According to PBEsol, AgHg2Cu3 (P-3m1) has a V/N of 15.1 Å³/atom.
At the HSE06 level, cubic Ba2ZnSbO6 (#225) (lattice parameters set to Ba2MgSbO6 values) shows an electronic DOS in a window of about ±0.2 eV centered on the Fermi energy of 0.844 states/eV per atom.